Computed values

HSE06 run on 3C-silicon carbide (space group F-43m, #216), Be substituting for Si (Be_Si), minimum-energy configuration at every charge state (remark: not checked against measurements) finished: change in charged-state formation energy at EF = VBM, q = -1, hydrostatic ΔV/V = -1.5% = -2 meV, change in charged-state formation energy at EF = VBM, q = -1, hydrostatic ΔV/V = +1.5% = -6 meV, formation energy shift for q = -1 at EF = EV under -2% in-plane biaxial strain on (001), energetically preferred orientation = -129 meV, formation energy shift for q = -1 at EF = EV under +2% in-plane biaxial strain on (001), energetically preferred orientation = -190 meV, change in defect formation energy at -1% strain under uniaxial stress along [110] for charge state -1, most favorable orientation, Fermi level at the VBM = -83 meV, change in defect formation energy at +1% strain under uniaxial stress along [110] for charge state -1, most favorable orientation, Fermi level at the VBM = -48 meV
HSE06 run on anatase titania (space group I41/amd, #141), vanadium substituting for Ti, minimum-energy configuration at every charge state (remark: not checked against measurements) finished: change in charged-state formation energy at EF = VBM, q = +1, hydrostatic ΔV/V = -1.5% = -35 meV, change in defect formation energy at -2% biaxial strain in the (001) plane for charge state +1, with the Fermi level at the VBM = -176 meV, change in defect formation energy at -1% strain under uniaxial stress along [100] for charge state +1, most favorable orientation, Fermi level at the VBM = -38 meV
HSE06 run on monoclinic hafnium dioxide (space group P21/c, #14), C–Si complex (C_O–Si_Hf), minimum-energy configuration at every charge state (remark: not checked against measurements) finished: change in charged-state formation energy at EF = VBM, q = -2, hydrostatic ΔV/V = -1.5% = 120 meV, change in charged-state formation energy at EF = VBM, q = -2, hydrostatic ΔV/V = +1.5% = -75 meV, change in defect formation energy at -2% biaxial strain in the (001) plane for charge state -2, with the Fermi level at the VBM = 167 meV, change in defect formation energy at +2% biaxial strain in the (001) plane for charge state -2, with the Fermi level at the VBM = -146 meV, formation energy change ΔE_form at the VBM for defect charge -2 (uniaxial stress ∥ [100], -1% strain) = 173 meV, formation energy change ΔE_form at the VBM for defect charge -2 (uniaxial stress ∥ [100], +1% strain) = -170 meV
HSE06 run on gallium(III) nitride (GaN), As–H complex (As_N–H_i), minimum-energy configuration at every charge state (remark: not checked against measurements) finished: change in charged-state formation energy at EF = VBM, q = -1, hydrostatic ΔV/V = -1.5% = 402 meV, change in charged-state formation energy at EF = VBM, q = -1, hydrostatic ΔV/V = +1.5% = -392 meV, change in defect formation energy at -2% biaxial strain in the (001) plane for charge state -1, with the Fermi level at the VBM = 677 meV, change in defect formation energy at +2% biaxial strain in the (001) plane for charge state -1, with the Fermi level at the VBM = -800 meV, change in defect formation energy at -1% strain under uniaxial stress along [100] for charge state -1, most favorable orientation, Fermi level at the VBM = 76 meV, change in defect formation energy at +1% strain under uniaxial stress along [100] for charge state -1, most favorable orientation, Fermi level at the VBM = -152 meV
HSE06 run on theta-aluminium oxide, missing O atom (V_O), minimum-energy configuration at every charge state (remark: not checked against measurements) finished: ΔEf (q = 0) at a hydrostatic volume change ΔV/V0 = -1.5% = -38 meV, ΔEf (q = 0) at a hydrostatic volume change ΔV/V0 = +1.5% = 30 meV, change in defect formation energy at -2% biaxial strain in the (001) plane for charge state 0 = -126 meV, change in defect formation energy at +2% biaxial strain in the (001) plane for charge state 0 = 88 meV, change in defect formation energy at -1% strain under uniaxial stress along [100], charge state 0 = 13 meV, change in defect formation energy at +1% strain under uniaxial stress along [100], charge state 0 = -19 meV
HSE06 run on diamond (carbon), substitutional Sc (Sc_C), minimum-energy configuration at every charge state finished: change in charged-state formation energy at EF = VBM, q = -1, hydrostatic ΔV/V = -1.5% = 606 meV, change in charged-state formation energy at EF = VBM, q = -1, hydrostatic ΔV/V = +1.5% = -596 meV, formation energy shift for q = -1 at EF = EV under -2% in-plane biaxial strain on (001), energetically preferred orientation = 1233 meV, formation energy shift for q = -1 at EF = EV under +2% in-plane biaxial strain on (001), energetically preferred orientation = -1686 meV, change in defect formation energy at -1% strain under uniaxial stress along [110] for charge state -1, most favorable orientation, Fermi level at the VBM = 268 meV, change in defect formation energy at +1% strain under uniaxial stress along [110] for charge state -1, most favorable orientation, Fermi level at the VBM = -434 meV
HSE06 run on beta-silicon nitride (space group P63/m, #176), Al–vacancy complex (Al_Si–V_N), minimum-energy configuration at every charge state (remark: the supercell may bias an open shell's anisotropy; not checked against measurements) finished: change in charged-state formation energy at EF = VBM, q = -1, hydrostatic ΔV/V = -1.5% = 37 meV, change in charged-state formation energy at EF = VBM, q = -1, hydrostatic ΔV/V = +1.5% = -51 meV, change in defect formation energy at -2% biaxial strain in the (001) plane for charge state -1, with the Fermi level at the VBM = -11 meV, change in defect formation energy at +2% biaxial strain in the (001) plane for charge state -1, with the Fermi level at the VBM = -140 meV, change in defect formation energy at -1% strain under uniaxial stress along [100] for charge state -1, most favorable orientation, Fermi level at the VBM = -55 meV, change in defect formation energy at +1% strain under uniaxial stress along [100] for charge state -1, most favorable orientation, Fermi level at the VBM = -116 meV
HSE06 run on aluminum nitride (AlN), N-on-Al antisite defect (N_Al), minimum-energy configuration at every charge state (remark: not checked against measurements) finished: change in charged-state formation energy at EF = VBM, q = +1, hydrostatic ΔV/V = -1.5% = -125 meV, change in charged-state formation energy at EF = VBM, q = +1, hydrostatic ΔV/V = +1.5% = 110 meV, change in defect formation energy at -2% biaxial strain in the (001) plane for charge state +1, with the Fermi level at the VBM = -332 meV, change in defect formation energy at +2% biaxial strain in the (001) plane for charge state +1, with the Fermi level at the VBM = 193 meV, change in defect formation energy at -1% strain under uniaxial stress along [100] for charge state +1, most favorable orientation, Fermi level at the VBM = -145 meV, change in defect formation energy at +1% strain under uniaxial stress along [100] for charge state +1, most favorable orientation, Fermi level at the VBM = -2 meV
HSE06 run on silicon (Si), substitutional Ni (Ni_Si), minimum-energy configuration at every charge state (remark: the spin is unsure) finished: change in charged-state formation energy at EF = VBM, q = -2, hydrostatic ΔV/V = -1.5% = -50 meV, change in charged-state formation energy at EF = VBM, q = -2, hydrostatic ΔV/V = +1.5% = 41 meV, change in defect formation energy at -1% strain under uniaxial stress along [110] for charge state -2, most favorable orientation, Fermi level at the VBM = -193 meV, change in defect formation energy at +1% strain under uniaxial stress along [110] for charge state -2, most favorable orientation, Fermi level at the VBM = -122 meV
HSE06 run on β-gallia, Li–vacancy complex (Li_Ga–V_O), minimum-energy configuration at every charge state (remark: the supercell may bias an open shell's anisotropy; not checked against measurements) finished: change in charged-state formation energy at EF = VBM, q = +2, hydrostatic ΔV/V = -1.5% = 85 meV, change in charged-state formation energy at EF = VBM, q = +2, hydrostatic ΔV/V = +1.5% = -100 meV, change in defect formation energy at -2% biaxial strain in the (001) plane for charge state +2, with the Fermi level at the VBM = 202 meV, change in defect formation energy at +2% biaxial strain in the (001) plane for charge state +2, with the Fermi level at the VBM = -182 meV, formation energy change ΔE_form at the VBM for defect charge +2 (uniaxial stress ∥ [100], -1% strain) = 36 meV, formation energy change ΔE_form at the VBM for defect charge +2 (uniaxial stress ∥ [100], +1% strain) = -45 meV
HSE06 run on bixbyite In2O3 (space group Ia-3), Fe on In's site, in its lowest form at each charge (remark: the supercell may bias an open shell's anisotropy; not checked against measurements) finished: ΔEf (q = 0) at a hydrostatic volume change ΔV/V0 = -1.5% = -112 meV, ΔEf (q = 0) at a hydrostatic volume change ΔV/V0 = +1.5% = 107 meV, strain-induced change in formation energy of the defect in charge state 0, most favourable orientation, (001) biaxial strain of -2% = -157 meV, strain-induced change in formation energy of the defect in charge state 0, most favourable orientation, (001) biaxial strain of +2% = 142 meV, change in defect formation energy at -1% strain under uniaxial stress along [110] for charge state 0, most favorable orientation = -33 meV, change in defect formation energy at +1% strain under uniaxial stress along [110] for charge state 0, most favorable orientation = 16 meV
HSE06 run on hexagonal lanthanum(III) oxide, Si–vacancy complex (Si_La–V_O), minimum-energy configuration at every charge state (remark: the supercell may bias an open shell's anisotropy; not checked against measurements) finished: change in charged-state formation energy at EF = VBM, q = +2, hydrostatic ΔV/V = -1.5% = -1 meV, change in charged-state formation energy at EF = VBM, q = +2, hydrostatic ΔV/V = +1.5% = -21 meV, change in defect formation energy at -2% biaxial strain in the (001) plane for charge state +2, with the Fermi level at the VBM = -444 meV, change in defect formation energy at +2% biaxial strain in the (001) plane for charge state +2, with the Fermi level at the VBM = 438 meV, change in defect formation energy at -1% strain under uniaxial stress along [100] for charge state +2, most favorable orientation, Fermi level at the VBM = 0 meV, change in defect formation energy at +1% strain under uniaxial stress along [100] for charge state +2, most favorable orientation, Fermi level at the VBM = 6 meV